{"compound": "α-cristobalite SiO2(101) with 4.9 single silanols per nm²", "system": "etch step (*O)SiF3 + HF(g) + NH3(g) → *OH + NH3(g) + SiF4(g) (HF breaking the last Si-O back bond, with NH3 as the proton's relay), 1.63 nm² cell", "method": "HSE06-D3(BJ)//r2SCAN+rVV10", "theoretical gap of the thin slab with its surface states (before the step) [eV]": 7.75, "highest occupied level of the slab (before the step, relative to vacuum) [eV]": -9.20, "lowest unoccupied level of the slab (before the step, relative to vacuum) [eV]": -1.45, "theoretical gap of the thin slab with its surface states (after the step, with any gaseous product gone) [eV]": 7.58, "highest occupied level of the slab (after the step, with any gaseous product gone, relative to vacuum) [eV]": -8.91, "lowest unoccupied level of the slab (after the step, with any gaseous product gone, relative to vacuum) [eV]": -1.33}
{"compound": "clean AlN(10-10) surface", "system": "etch step CH2F2(g) → CH2 (on 1 N) + 2 F (each on 1 Al), with the surface's Al-N formed, and Al-N parted (CH2F2 breaking its C-F bond), cell area 0.93 nm²", "method": "HSE06-D3(BJ)//r2SCAN+rVV10", "remark": "crowded by its periodic images", "theoretical gap of the thin slab with its surface states (before the step) [eV]": 3.89, "highest occupied level of the slab (before the step, relative to vacuum) [eV]": -6.34, "lowest unoccupied level of the slab (before the step, relative to vacuum) [eV]": -2.45, "theoretical gap of the thin slab with its surface states (at the transition state) [eV]": 2.49, "theoretical gap of the thin slab with its surface states (with the products adsorbed) [eV]": 3.98}
{"compound": "Si₀.₅Ge₀.₅(100) with coadsorbed OH (on every dimer Si) and H (on every dimer Ge) in an alternating-side pattern along the row", "system": "etch step (*GeH)(*Si)2Si(OH) + H2O(g) + H2O(g) → (*Si)2Si(OH)2 + *GeH2 + H2O(g) (H2O breaking the Si-Ge dimer bond, with a second H2O as the proton's relay), silicon atom with starting bonds of 1.66 Å to oxygen, 2.35 and 2.36 Å to silicon and 2.47 Å to germanium, losing the 2.47 Å bond, 1.22 nm² simulation cell", "method": "HSE06-D3(BJ)//r2SCAN+rVV10", "remark": "its k-points omit Γ, so the gap may be too wide; one random arrangement of the alloy", "theoretical gap of the thin slab with its surface states (before the step) [eV]": 1.89, "highest occupied level of the slab (before the step, relative to vacuum) [eV]": -4.98, "lowest unoccupied level of the slab (before the step, relative to vacuum) [eV]": -3.09, "theoretical gap of the thin slab with its surface states (at the transition state) [eV]": 1.90, "theoretical gap of the thin slab with its surface states (after the step, with any gaseous product gone) [eV]": 1.97, "highest occupied level of the slab (after the step, with any gaseous product gone, relative to vacuum) [eV]": -5.09}
{"compound": "β-Si3N4(0001) with 6.0 NH2 and 6.0 NH per nm²", "system": "reaction N-H* + InEt3 → N-InEt2* + C2H6 (first ligand exchange), 1.50 nm² cell", "method": "HSE06-D3(BJ)//r2SCAN+rVV10", "theoretical gap of the thin slab with its surface states (before the step) [eV]": 4.14, "highest occupied level of the slab (before the step, relative to vacuum) [eV]": -4.86, "lowest unoccupied level of the slab (before the step, relative to vacuum) [eV]": -0.72, "theoretical gap of the thin slab with its surface states (at the transition state) [eV]": 4.21, "theoretical gap of the thin slab with its surface states (after the step, with any gaseous product gone) [eV]": 3.86, "highest occupied level of the slab (after the step, with any gaseous product gone, relative to vacuum) [eV]": -4.82}